{"formula": "hydroxylated α-Al2O3(0001), with 15.3 bridging OH per nm²", "case": "surface O atom (bonded to H and 2 Al, and to Co of the adsorbate; donating 2 H bonds to O; level with the adsorbate-free surface's top heavy atom) beside the adsorbed product of the step O-H* + CoCp(CO)2 → O-Co(CO)2* + CpH, coverage 0.73 per nm²", "xc": "r²SCAN on r²SCAN+rVV10 geometries", "remark": "the product may have lower forms", "Bader atomic charge q(O) in the electronic ground state [e]": -1.42, "Q_Bader of O (final state, incl. core-hole charge) [e]": -0.91}
{"formula": "α-cristobalite SiO₂(101) surface with 4.9 single silanol groups per nm²", "case": "O atom (in C4H13N2O3Si; bonded to O and Si) of the adsorbed product of the step O-SiH(NMe2)2* + O3 → O-Si(NMe2)2(OOOH)* (earlier: SiH(NMe2)3 binds at O-H and loses NMe2 as HNMe2), adsorbed at an areal density of 0.61/nm²", "xc": "r²SCAN on r²SCAN+rVV10 geometries", "remark": "the product may have lower forms", "Bader atomic charge q(O) in the electronic ground state [e]": -0.81}
{"formula": "clean m-ZrO₂(1̄11)", "case": "O atom (bonded to H and C, and to Zr of the surface; donating an H bond to O) of intact adsorbed CF3COOH, adsorbed at an areal density of 0.75/nm²", "xc": "r²SCAN on r²SCAN+rVV10 geometries", "remark": "at best metastable, as a reacted form is lower; a bond of the surface opens", "Bader atomic charge q(O) in the electronic ground state [e]": -1.22, "Q_Bader of O (final state, incl. core-hole charge) [e]": -0.78, "ΔN_Bader of the adsorbate (core-hole state minus ground state, overestimates charge transfer)": 0.30}
{"formula": "hydroxylated hexagonal La₂O₃(0001) (10.0 OH/nm²)", "case": "O atom (in CH4AlO; bonded to H and Al, and to La of the surface; accepting 2 H bonds from O) of the adsorbed product of the step O-AlMe2* + H2O → O-AlMe(OH)* + CH4 (earlier: AlMe3 monomer binds at O-H and loses Me as CH4), adsorbed at an areal density of 0.83/nm²", "xc": "r²SCAN on r²SCAN+rVV10 geometries", "remark": "one of several forms of this termination; the surface is metastable, as it has a lower form; the product may have lower forms", "Bader atomic charge q(O) in the electronic ground state [e]": -1.43}
{"formula": "beta-gallia", "sg": "C2/m", "case": "Sn–Al defect pair (Sn_Ga–Al_Ga), charge +1, on the Ga site with 6 O at 1.94 to 2.07 Å, atom: O with 2 Ga at 1.90 to 2.07 Å, 1 Al at 2.05 Å and 1 Sn at 2.11 Å, 2.1 Å from the defect", "xc": "r²SCAN", "ground-state q_Bader(O) [e]": -1.37, "change in O Bader charge relative to the perfect crystal [e]": -0.06}
{"formula": "monoclinic hafnium dioxide", "sg": "P2₁/c", "case": "Ta–Si defect pair (Ta_Hf–Si_Hf), net charge -1 e", "xc": "r²SCAN", "2-atom average of the O net atomic charge (Bader) at 1.4 Å from the defect center [e]": -1.25, "Bader effective charge of an individual O atom at a distance of 2.6 Å from the defect center [e]": -1.46, "O QTAIM charge (single atom, 3.0 Å from the defect centre, lower-valued of 2 site types there) [e]": -1.33, "net Bader charge of one oxygen atom located 3.0 Å from the center of the defect, for the higher-valued of 2 kinds of site there [e]": -1.26, "O QTAIM charge (single atom, 3.1 Å from the defect centre, lower-valued of 2 site types there) [e]": -1.46, "net Bader charge of one oxygen atom located 3.1 Å from the center of the defect, for the higher-valued of 2 kinds of site there [e]": -1.34}
{"formula": "C-type (bixbyite) In₂O₃(111) without adsorbates", "case": "surface O atom (bonded to 3 In, and to Hf of the adsorbate; 0.4 Å below the adsorbate-free surface's top heavy atom) beside intact adsorbed Hf(NMe2)4, adsorbed at an areal density of 0.56/nm²", "xc": "r²SCAN on r²SCAN+rVV10 geometries", "Bader atomic charge q(O) in the electronic ground state [e]": -1.31, "Q_Bader of O (final state, incl. core-hole charge) [e]": -0.83}
{"formula": "hydroxylated wurtzite ZnO(0001) with a bridging OH density of 5.6 × 10¹⁴ cm⁻²", "case": "surface O atom (bonded to H and Zn; accepting 2 H bonds from O; 0.6 Å above the adsorbate-free surface's top heavy atom) beside intact adsorbed H2O, adsorbed at an areal density of 0.92/nm²", "xc": "r²SCAN on r²SCAN+rVV10 geometries", "remark": "the slab has an unscreened polarization field; a bond of the surface opens", "Bader atomic charge q(O) in the electronic ground state [e]": -1.27, "Q_Bader of O (final state, incl. core-hole charge) [e]": -0.81}